Simulation summary

Task: estimate the r²SCAN result for SrCuTeO5 in C2/c.
Answer: magnitude of the Cu spin magnetic moment with spin-orbit coupling 0.65 Bohr magnetons

Q: What does r2SCAN+rVV10 give for Tl3CrSb2Se6 in C2/m, monoclinic?
A: The E_f is -0.48 eV atom⁻¹.

Q: What does r²SCAN give for Ti2VAl in Cmcm?
A: The Ti 3d PDOS per atom integrated over occupied states is 2.9, the band center ε_3d − EF of occupied Ti states is -1.47 eV, the V 3d PDOS per atom integrated over occupied states is 3.8, the band center ε_3d − EF of occupied V states is -1.60 eV, the Al 3p PDOS per atom integrated over occupied states is 2.7 and the band center ε_3p − EF of occupied Al states is -2.41 eV.

Task: estimate the r²SCAN result for Ir5Ga2Si in Pbam, orthorhombic.
Answer: Ir 5d PDOS per atom integrated over occupied states 8.0, band center ε_5d − EF of occupied Ir states -3.38 eV, Ga 4s PDOS per atom integrated over occupied states 1.1, band center ε_4s − EF of occupied Ga states -8.30 eV, Ga 4p PDOS per atom integrated over occupied states 2.2 and band center ε_4p − EF of occupied Ga states -5.12 eV

Task: estimate the r2SCAN+rVV10 result for C7H5N3O in P21/c, monoclinic.
Answer: ΔE_hull 383 meV/atom, atomization energy per atom 5.12 eV atom⁻¹ and D_calc 1.52 g/cm³

Q: What does r²SCAN give for the 119Sn nuclear gamma resonance (NGR) spectrum of Tl2MgSnO6 in R3, rhombohedral?
A: The chemical isomer shift of tin relative to SnO2 or CaSnO3 is 0.18 mm/s, the Sn quadrupole splitting is -0.09 mm/s, the tin electric field gradient (Vzz) is 1.09 ×10²¹ V/m² and the quadrupole asymmetry parameter for tin is 0.00.

Q: What does r²SCAN give for Rh2AuIn in Fm-3m, cubic?
A: The In 5p PDOS per atom integrated over occupied states is 2.1 and the band center ε_5p − EF of occupied In states is -3.59 eV.

Task: estimate the r²SCAN result for LaSc2Co9 in R-3m, rhombohedral.
Answer: ρλ along the worst axis 18.0 ×10⁻¹⁶ Ω m² and spin polarization P of the electric current 54 %